Compound & Symmetry & Functional & Remark & Formation enthalpy [eV per atom] \\
\hline
tetragonal GdIr₉Ge₂ (gadolinium iridium germanide) & I4₁/amd & PBE+U & - & -0.14 \\
orthorhombic Na₂YV₅O₁₅ (sodium yttrium vanadium oxide) & Cmmm & PBE+U & - & -2.43 \\
In4SbAs3 & P-43m & GGA-PBEsol & - & -0.14 \\
monoclinic intermetallic AgCu₅Sn₂ & Pm & optB88-vdW & doubtful: it includes the strain energy of another functional's geometry & 0.18 \\
TaCo2Ag & Fm-3m & GGA-PBE & - & 0.10 \\
MgZr2P3Cl & P4/mmm & RPBE & doubtful: it includes the strain energy of another functional's geometry & -1.01 \\
trigonal RuCoNiSi₆ (ruthenium cobalt nickel silicide) & P3m1 & GGA-PBEsol & - & -0.46 \\
ZrTe & Fm-3m & optB86b-vdW & - & -0.53 \\
tetragonal In₂AlAsSb₂ & I4̄m2 & GGA-PBEsol & - & -0.11 \\
cubic KBiHfTiO₆ & F4̄3m & GGA-PBEsol & - & -2.55 \\
La3Tl & Pm-3m & GGA-PBE & - & -0.24 \\
HgZn3S3Te & Cm & GGA-PBEsol & - & -0.51 \\